Compound & Symmetry & System & Theory & Remark & Result \\
\hline
amorphous In-Zn-O with In:Zn = 1:3 & - & Zn atom (bonded to 4 O at 1.96 to 2.01 Å), defect-free quenched configuration #7 & HSE06 on r2SCAN geometries & such values missed their lab check; a learned potential made the glass; the sign means little, as η is near 1 & quadrupole coupling C_Q of ⁶⁷Zn -18.0 MHz \\
tetragonal (P42/nmc) HfO2 with La on 9.38% of the cation sites and P on 9.38% of the cation sites & - & stress-free, one quasi-random Hf26La3P3O64 cell & r²SCAN & the same calculation in r2SCAN+rVV10 missed its lab check; the tetragonal cell is distorted, and is tetragonal only on average & energy relative to the monoclinic phase -90.8 meV per formula unit \\
(2×1) Ge(100) with one bromine atom chemisorbed on each atom of the surface dimers & - & etch step Br2(g) → Br (on a further Ge) + Br (on the site's neighbour Ge and the site's own Ge), with the surface's Ge-Ge (the named bond) parted (the first reaction of Br2 near the Ge-Ge back bond of (*Ge)2(*GeBr)GeBr), 1.28 nm² slab model & r2SCAN+rVV10 & its k-points omit Γ, so the gap may be too wide & calculated gap of the thin slab with its surface states (before the step) 1.26 eV; calculated gap of the thin slab with its surface states (at the transition state) 0.70 eV; calculated gap of the thin slab with its surface states (with the products adsorbed) 1.21 eV \\
quartz (SiO$_{2}$) & P3$_{2}$21 & Sn$_{\mathrm{Si}}$–V$_{\mathrm{Si}}$ center, total magnetic moment 0 μB for q = -2 and 1 μB for q = -3 & HSE06 & the same atoms are lower as another defect; a lower electronic state was found; it has rearranged away from the named sites; one charge is never the lowest (negative U); an unsure charge correction; one vibration describes it poorly; such values missed their lab check & Huang Rhys factor (charge -2, from the geometry of charge -3) 88; effective phonon energy (charge -2, along the -2/-3 configuration coordinate) 59 meV; effective phonon energy (charge -3, along the -2/-3 configuration coordinate) 76 meV \\
reaction Rh(CH2CHCHCH2)(Cp)* → Rh(CH2CHCCH2)(Cp)* + H* on Rh(111) precovered with 7.6 CO per nm² & - & lateral cell area: 1.57 nm² & rev-vdW-DF2 & this method missed its lab check on clean surfaces' barriers & energy of the transition state relative to the gas-phase reactant -1.20 eV; energy of the transition state less that on the clean surface, both relative to the gas 0.99 eV \\
saddle point for O migration into the Ni/Si-terminated (010) surface of NiSi & - & axes b < a < c, the most weakly bound atom of an adsorbed layer of 10.4 O atoms/nm² (6 per cell), with the others left on the surface, between its most stable site on the surface and that up to 2.15 Å deep & rev-vdW-DF2 & a whole plane shifted sideways, so it may depend on the slab's size & height of O above the clean surface's top atoms -0.41 Å; distance from O to the nearest Si 1.71 Å; distance from O to the nearest Ni 2.02 Å; distance from O to the nearest other O of the layer 2.46 Å; Bader charge of O -1.53 e \\
EtSH adsorbed on bare amorphous Al2O3 & - & coverage 0.90 per nm², intact & r2SCAN+rVV10 & one small patch, and a learned potential made the glass; at best metastable, as a reacted form is lower in r2SCAN+rVV10 & net Bader charge on the adsorbate 0.02 e; vacuum level shift on adsorption -0.92 eV \\
product complex of the gas-phase protolysis Rh(EtCp)(CO)2 + CH3CH2OH → Rh(CH3CH2O)(CO)2 + EtCpH & - & singlet; EtCpH: 1-ethylcyclopentadiene & ωB97X-D3(BJ) & - & Rh-C distance (bond that the reaction breaks) 2.33 Å; Rh-C Mayer bond order (bond that the reaction breaks) 0.67; H-O distance (bond that the reaction breaks) 2.41 Å; H-O Mayer bond order (bond that the reaction breaks) 0.00; Rh-O distance (bond that the reaction forms) 1.96 Å; Rh-O Mayer bond order (bond that the reaction forms) 0.56 \\
reaction CO* → C* + O* on Si-terminated ZrSi2(021) (axes c < a < b) & - & - & optB88-vdW//rev-vdW-DF2 & not checked against measurements & reaction energy (each species adsorbed separately) -1.86 eV \\
H-capped 4H-SiC(000$\bar{1}$) with 12.2 H per nm² swapped for I (one H on every top C before exchange) & - & A = 0.98 nm² per surface cell & r2SCAN+rVV10 & a rebuilt layer, which a real surface needn't reach; on the hexagonally stacked one of this polytype's two terraces & mean Bader charge before the modification (surface Si bonded to 1 I of the added atoms) 2.91 e; mean length of the intact back bonds to C before the modification (surface Si bonded to 1 I of the added atoms) 1.878 Å; mean length of the intact back bonds to C after the modification (surface Si bonded to 1 I of the added atoms) 1.832 Å \\
bare wurtzite ZnO(10-10) & - & F atom (in ClF2; bonded to Cl) of reacted ClF3 (split into ClF2 (on O and Zn) and F (on Zn)), coverage 0.75 per nm² & r2SCAN ΔSCF on r2SCAN+rVV10 geometries & its lab check passed, but had no case like this; other products may be lower; less sure, as electrons probably drifted into a level that the hole pulls down & core-level F 1s binding energy (from the vacuum level of the adsorbate-free surface, calibrated to one measured line) 690.30 eV \\
amorphous In-Ga-O with In:Ga = 1:2 & - & O atom (bonded to 4 Ga; 2.47 Å from the defect) at an O vacancy with one H 3.6 Å away (charge -1; as H on metal; the missing O was bonded to 1 In and 2 Ga; the metals nearest to the vacant site are In at 1.5 Å, Ga at 1.7 Å, In at 2.5 Å, Ga at 3.0 Å and Ga at 3.3 Å) & r²SCAN & not checked against measurements; a learned potential made the glass; metals trap two of the electrons, and in HSE06 such forms are almost never as stable as charge +1; without the cell's charged background, about 0.2 eV higher per unit of positive charge; with the core hole its sign may differ & initial-state O 1s binding-energy shift (relative to its element's mean in the defect-free film) 0.12 eV; initial-state O 1s binding-energy shift (relative to the same atom without the defect) -0.41 eV \\
cleavage of the Si–C bond in Si(OSiH$_{3}$)$_{2}$(OH)-CH$_{3}$, a molecular model of low-k organosilicate glass, by aqueous HF + H$_{3}$O⁺ & - & explicit solvation by 3 extra waters, 1 molar etchant in preassociated form, associative channel & ωB97M-V/SMD//B3LYP-D4 & this method missed its lab check & Gibbs energy barrier at 25 °C (largest rise from the reactants or any minimum reached first) 164.6 kJ/mol; log10 of the Eyring rate per bond in s⁻¹ (25 °C, 1 mol/L of preassociated etchant) -16.0 \\
•N≡Si2Ga dangling bond with an added H, near the interface of Si$_{3}$N$_{4}$ on polar-face Al$_{0.25}$Ga$_{0.75}$N & - & a-Si$_{3}$N$_{4}$, 1.1 Å from interface 1 on metal-polar Al$_{0.25}$Ga$_{0.75}$N(0001) & HSE06 & one site in one model; a lower structure may be missing; not checked against measurements & binding energy (positive if bound) relative to a free H atom (charge 0 before and after) 4.19 eV; binding energy (positive if bound) relative to a free H atom (Fermi level at mid-gap of Al0.25Ga0.75N) 4.07 eV; binding energy (positive if bound) relative to a free H atom (Fermi level at the CBM of Al0.25Ga0.75N) 2.21 eV \\
VSi$_{2}$ & P6$_{2}$22 & C40-type, sheared along [$\bar{1}$2$\bar{1}$0] on the (0001) plane, remaining stresses relaxed to zero & RPBE & not checked against measurements & engineering shear strain at the peak stress 20 % \\
tetragonal MgF$_{2}$ & - & Ru$_{\mathrm{i}}$ & HSE06 & a lower state may be missing; a further charge may be stable; this method missed its lab check & lowest stable charge -2 e \\